Computed values

With harmonic transition-state theory on rev-vdW-DF2, we obtain for O2* dissociation to 2 O* on Cp/Ru(0001) at 1.9 Cp/nm² (cell cross-section 1.59 nm^2) (remark: this method missed its lab check on clean surfaces' barriers; any barrier to entering the layer is left out; the saddle is mainly another motion than the bond's breaking) a log10 of the reaction probability per collision from the gas (300 °C, if the layer doesn't block it) of 0.0.
Calculations on *MoCl4 → *MoCl3 + *Cl on C2H5*-precovered Mo(110), 3.6 C2H5* nm⁻² (cell cross-section 1.12 nm^2) with harmonic transition-state theory on rev-vdW-DF2 (remark: this method missed its lab check on clean surfaces' barriers; may be too fast, as any rise to the separated fragments isn't counted; further bonds break past the saddle) yield a log10 of the reaction probability per collision from the gas (300 °C, if the layer doesn't block it) of 0.0.